Simulation summary

AuGePb2Sr [I4mm]
functional: DFT-LDA
remark: doubtful: it includes the strain energy of another functional's geometry
ΔEf: -0.33 eV per atom

Au2CdPbS4 [Pmn21]
functional: r2SCAN meta-GGA
ΔEf: -0.25 eV per atom

Ag4Pt4Bi [I4/mmm]
functional: r2SCAN-L
remark: doubtful: it includes the strain energy of another functional's geometry
ΔEf: 0.02 eV per atom

HfN2TiZr2 [Pm]
functional: SCAN
remark: doubtful: it includes the strain energy of another functional's geometry
ΔEf: -1.41 eV per atom

Hf2P2PdRu [Ama2]
functional: r2SCAN-L
remark: doubtful: it includes the strain energy of another functional's geometry
ΔEf: -0.75 eV per atom

Sc8Si [I4/mmm]
functional: DFT (PBEsol)
ΔEf: -0.13 eV per atom

HfNbSe3Te [Pm]
functional: HSE06 hybrid DFT
remark: doubtful: it includes the strain energy of another functional's geometry
ΔEf: -1.05 eV per atom

Cd3S6Te2Zn5 [P3m1]
functional: DFT (PBEsol)
ΔEf: -0.61 eV per atom